Calculated properties

Crystal; Space group; Case; Theory; Remark; Substitution energy E_sub [eV]
MgB7; Imma; Hg substituting for B (site 1 of 5), 1 in 28; AM05; doubtful: it includes the strain energy of another functional's geometry; 6.03
Sb₁₀Se₃; R3̄m; phosphorus-for-selenium substitution (PSe) (6-fold site), substituted fraction x = 1/12; HSE06+D3(BJ); doubtful: it includes the strain energy of another functional's geometry; 0.67
L12 Pt3In; Pm-3m; Fe substituting for In, 1 in 8; r2SCAN+rVV10; -; 0.71
Mg₆InSn; P4/mmm; lead-for-indium substitution (PbIn), substituted fraction x = 1/8; PBEsol; -; 0.14
Y₃ScO₆; R3̄; silver-for-yttrium substitution (AgY), substituted fraction x = 1/12; PET-OMat-S (machine-learned potential); -; 9.84
ZrTa2; P63/mmc; Hf substituting for Ta (6-fold site), 1 in 24; PBEsol; -; 0.45
Ga₆P₃AsSb₂; P3m1; selenium-for-antimony substitution (SeSb) (site 2 of 2), substituted fraction x = 1/6; HSE06; doubtful: it includes the strain energy of another functional's geometry; -0.15
Sr₃GeO; Pnma; selenium-for-oxygen substitution (SeO), substituted fraction x = 1/8; HSE06; doubtful: it includes the strain energy of another functional's geometry; 2.84
Hf₃ZnGa₃; C2/m; germanium-for-gallium substitution (GeGa) (next to 1 Ga, 5 Hf and 3 Zn), substituted fraction x = 1/18; PBEsol; -; -0.11
A15 Nb₃Pt; Pm3̄n; copper-for-niobium substitution (CuNb), substituted fraction x = 1/24; MACE-MPA-0 (machine-learned potential); -; 1.16
Cs₂MoOBr₅; I4mm; nitrogen-for-oxygen substitution (NO), substituted fraction x = 1/4; PBEsol; -; 3.07
pyrite-type PbO2; Pa-3; C substituting for O, 1 in 16; LDA; doubtful: it includes the strain energy of another functional's geometry; 4.21